{"compound": "α-cristobalite SiO2(101) with a single-silanol surface concentration of 4.9 × 10¹⁴ cm⁻²", "system": "reaction O-Sn(OMe)3* + H2O → O-Sn(OH)(OMe)2* + MeOH (co-reactant's ligand exchange; following O-H* + Sn(OMe)4 → O-Sn(OMe)3* + MeOH; the grafted Sn is bonded to one O and one OH of the surface), slab area 1.63 nm² per cell", "method": "HSE06-D3(BJ)//r2SCAN+rVV10", "theoretical thin-slab E_g including surface states prior to reaction [eV]": 5.06, "top of the slab's occupied states referenced to vacuum before the step [eV]": -7.56, "energy of the slab's lowest unoccupied state relative to the vacuum level before reaction [eV]": -2.49, "theoretical thin-slab E_g at the TS including surface states [eV]": 5.98, "theoretical HOMO–LUMO gap of the thin slab after reaction (including surface states, any gaseous by-product removed) [eV]": 5.64, "ε_HOMO of the product slab relative to the vacuum level after removal of any volatile product [eV]": -8.11}